{"formula": "RaLaF5", "sg": "C2/c", "xc": "r²SCAN", "electron effective mass m* [m₀]": 45.00}
{"formula": "Fe3Li3O8", "sg": "C2/m", "xc": "r2SCAN+U", "electron effective mass m* [m₀]": 1.10}
{"formula": "PdNa2S2", "sg": "Cmc21", "xc": "r²SCAN", "electron effective mass m* [m₀]": 0.72}
{"formula": "Tl2GeS3", "sg": "P-1", "xc": "r2SCAN+rVV10", "electron effective mass m* [m₀]": 0.51}
{"formula": "Pb3VCl8", "sg": "C222", "xc": "r2SCAN+U+rVV10", "electron effective mass m* [m₀]": 0.48}
{"formula": "SrTa2O6", "sg": "P-31m", "xc": "r²SCAN", "electron effective mass m* [m₀]": 2.40}
{"formula": "PdRb4P2S8", "sg": "P-1", "xc": "r2SCAN+rVV10", "electron effective mass m* [m₀]": 3.80}
{"formula": "C32H34N4O2", "sg": "P-1", "xc": "r2SCAN+rVV10", "electron effective mass m* [m₀]": 15.00}
{"formula": "NbO(PO4) (niobium oxyphosphate)", "sg": "Pna21", "xc": "r²SCAN", "electron effective mass m* [m₀]": 1.10}
{"formula": "AcK2RbF6", "sg": "C2/m", "xc": "r²SCAN", "electron effective mass m* [m₀]": 0.59}
{"formula": "NpPa3K4N8", "sg": "R-3m", "xc": "r²SCAN", "electron effective mass m* [m₀]": 6.20}
{"formula": "C5H6OS", "sg": "P21/c", "xc": "r2SCAN+rVV10", "electron effective mass m* [m₀]": 4.80}